r2SCAN+rVV10 gives a free-standing (110) film of 8 cation layers cut from monoclinic (P21/c) HfO2 (1×2 cell, bare) (remark: not checked against measurements) an average bond length in cation layer 1 from the surface (averaged over both surfaces) of 2.063 angstrom, an average bond length in cation layer 2 from the surface (averaged over both surfaces) of 2.121 angstrom, an average bond length in cation layer 3 from the surface (averaged over both surfaces) of 2.117 angstrom and an average bond length in cation layer 4 from the surface (averaged over both surfaces) of 2.123 angstrom.